Crystal, Symmetry, Case, Theory, Formation energy per atom [eV/atom]
Sc6Hf30N24F, P1, ISPIN = 1, r2SCAN, -1.62